Computed values

r2SCAN gives a neutral Ti-on-Al antisite (6-fold site) in Ti3Al3Si2C4 in P-3m1 (48-atom cell, from the pure elements) (remark: doubtful: the cells may differ in a second way, such as a distortion that only some of them made, so their differences needn't come from the stated change) a formation enthalpy of -2.6 eV.
PBEsol predicts that a neutral Se vacancy (site 1 of 4) in a sheet of Zr3TaSe8 (36-atom cell, from the pure elements) has a formation enthalpy of 2.3 eV.
r2SCAN predicts that neutral Cu at an interstitial site (Cu_{i}) in Rb2NaRuF6 in Fm-3m (relative to the pure elements, supercell of 30 atoms) (remark: doubtful: the cell isn't fully relaxed) has a formation enthalpy of 3.4 eV.
r2SCAN-L gives a neutral Cu vacancy (V_{Cu}) (site 2 of 2) in Ti2RhPtCu2Al2 in P-4m2 (relative to the pure elements, supercell of 32 atoms) (remark: doubtful: it includes the strain energy of another functional's geometry) a formation enthalpy of 0.4 eV.
r2SCAN predicts that neutral Cu at an interstitial site (Cu_{i}) in HgBr2 (mercuric bromide) in P-3m1 (Br-rich limit, 27-atom supercell) (remark: doubtful: it includes the strain energy of another functional's geometry) has a formation enthalpy of 1.0 eV.
rVV10 predicts that a neutral B vacancy (V_{B}) in TiMoB4 in P6/mmm (relative to the pure elements, supercell of 24 atoms) (remark: doubtful: it includes the strain energy of another functional's geometry) has a formation enthalpy of 0.5 eV.
r2SCAN predicts that neutral N at an interstitial site (N_{i}) in Ir3InAl2 in P4/mmm (relative to the pure elements, supercell of 24 atoms) has a formation enthalpy of 3.0 eV.
optB86b-vdW gives the neutral La self-interstitial (La_{i}) in Mg2LaZn4 in I4/mmm (relative to the pure elements, supercell of 28 atoms) (remark: doubtful: it includes the strain energy of another functional's geometry) a formation enthalpy of 4.8 eV.
r2SCAN predicts that neutral H at an interstitial site (H_{i}) in monoclinic iron(III) niobate in P2/c (relative to the pure elements, supercell of 24 atoms) has a formation enthalpy of -0.4 eV.
HSE06 gives a neutral Ca-on-La antisite in CaLa4Se5 in I4/m (30-atom cell, from the pure elements) (remark: doubtful: it includes the strain energy of another functional's geometry) a formation enthalpy of 0.2 eV.
r2SCAN+D3(BJ) predicts that a neutral Ga vacancy (V_{Ga}) (site 7 of 8) in a sheet of Ga4Te2SeS (relative to the pure elements, supercell of 32 atoms) (remark: doubtful: it includes the strain energy of another functional's geometry) has a formation enthalpy of 2.8 eV.
r2SCAN-L gives neutral antisite Ga on the Tl sublattice (Ga_{Tl}) in LiTl2GaF6 in P-3m1 (relative to the pure elements, supercell of 30 atoms) (remark: doubtful: it includes the strain energy of another functional's geometry) a formation enthalpy of 1.0 eV.